Computed values

Within r²SCAN+rVV10, against HSE06's band edges, the N_O defect in In2AsO4I in P-1 is found to have a N acceptor level above the valence band maximum of 1.18 eV and a trap depth of the deepest defect level, relative to the nearest band edge of 1.18 eV.